First-principles data

formula	case	theory	result
gaseous GaBrI⁻	singlet, anion of: bromoiodogallium	ωB97X-D3(BJ)	distance between Ga and Br 2.513 angstrom; distance between Ga and I 2.737 angstrom; angle subtended at Ga by Br and I 99 °
gaseous GaBr2⁺	singlet, cation of: gallium dibromide	ωB97X-D3(BJ)	center–ligand internuclear distance R(Ga–Br) 2.157 angstrom; Br–Ga–Br angle 180 °
gaseous GaBr3(NH3)	-	PBE0-D3(BJ)	d(Ga-Br), centre to ligand 2.296 angstrom; d(Ga-N), centre to ligand 2.066 angstrom; intrinsic atomic orbital partial charge on the central gallium 0.60 e; q_Bader(Ga), central atom 1.49 e
gaseous GaBr3(PMe3)	name: tribromo(trimethylphosphine)gallium	ωB97X-D3(BJ)	center–ligand internuclear distance R(Ga–Br) 2.310 angstrom; distance between Ga and P 2.356 angstrom; Br–Ga–Br angle 115 °; angle subtended at Ga by Br and P 103 °